First-principles data

a single Fe adatom on Ni(100) was studied in RPBE, where its distance to the nearest Ni atom (at its lowest site) equals 2.34 Å, its height above the clean surface's outermost atom (at its lowest site) equals 1.54 Å, its Bader charge (at its lowest site) equals 0.31 e and its magnitude of its Hirshfeld spin moment (at its lowest site) equals 3.28 μB.